a free-standing (100) film of 6 cation layers cut from polar orthorhombic (Pca21) HfO2, polar axis c, 1×2 cell, bare, doped with 1 Al for Hf and 1 interstitial H per 51 Å² cell, dopants in the middle layers by one-shot HSE06 on r²SCAN+rVV10 orbitals and geometries (remark: not checked against measurements; the doped film is only metastable) → solution energy E<sub>sol</sub> of Al from corundum and H<sub>2</sub>O, with release of monoclinic HfO<sub>2</sub> 0.563 eV per Al
t-ZrO<sub>2</sub> (101) slab in vacuum (P42/nmc, 6 cation layers), hkl for a 3.6 × 3.6 × 5.2 Å cell, adsorbate-free, 2 Zr → Al substitution + 1 O vacancy per 45 Å² cell, Al in cation layer 1 from the surface by one-shot HSE06 on r²SCAN+rVV10 orbitals and geometries (remark: not checked against measurements) → solution energy E<sub>sol</sub> with respect to α-alumina and monoclinic ZrO<sub>2</sub> 0.479 eV per Al